First-principles data

* amorphous InGaZnO4 of low density (5.24 g/cm³), O atom (bonded to 1 In and 2 Ga; 3.71 Å from the defect) at interstitial H (charge +1; as a hydroxyl; nearest metals Zn at 2.5 Å, In at 2.7 Å, Ga at 3.2 Å, Ga at 3.4 Å and Zn at 3.5 Å): HSE06 on r²SCAN geometries (remark: such values missed their lab check; a learned potential made the glass) quadrupole coupling C_Q of ¹⁷O 4.76 MHz